Computed values

compound; space group; functional; volume per atom [Å^3/atom]
monoclinic TiIrF5; C2/m, No. 12; r²SCAN+U+rVV10; 14
monoclinic CaInO(AsO4); P21/c, No. 14; r²SCAN+U+rVV10; 13
tetragonal CoTe; P4/nmm, No. 129; r²SCAN+rVV10; 22
Ni3Hg2S2; R-3m; r2SCAN; 17
orthorhombic La4Mn3AlSi4B12; C222, No. 21; r2SCAN; 14
tetragonal Ti9Mn9Al2; P42/m, No. 84; PBEsol; 13
triclinic Sr5VSb4; P1, No. 1; r2SCAN; 34
tetragonal Mo5P3; I4/mcm, No. 140; r²SCAN+rVV10; 14
orthorhombic SnIr2O6; Pmn21, No. 31; r²SCAN+rVV10; 11
hexagonal MoMnRu6; P-6m2, No. 187; r2SCAN; 14
orthorhombic BaTi2PdAs4; Cmcm, No. 63; r2SCAN; 21
cubic Ir4Si3; Ia-3d, No. 230; r2SCAN; 14
hexagonal Mo13P3N12; P-62m, No. 189; r²SCAN+rVV10; 11
monoclinic Pr5As2O10Cl; C2/m, No. 12; r²SCAN+rVV10; 16
monoclinic Nd2Pd3Sb4; P21/m, No. 11; r²SCAN+rVV10; 23
triclinic CaMnO(SeO3); P-1, No. 2; r²SCAN+U; 15
Hf2TeO6; P21/c; r²SCAN+rVV10; 13
monoclinic Cs4WS5; P21, No. 4; r2SCAN; 42
FeBeSi; P4/nmm; r2SCAN; 10
monoclinic HfAl4GeSb; P21/c, No. 14; r2SCAN; 21
Ba2CuInS4; P21/c; r2SCAN; 26
monoclinic Ni3SnO5; Pc, No. 7; r²SCAN+U+rVV10; 10
cubic CaCu3Ge2V2O12; Pn-3, No. 201; r2SCAN; 10
orthorhombic MnFeGe; Pnma, No. 62; r2SCAN; 13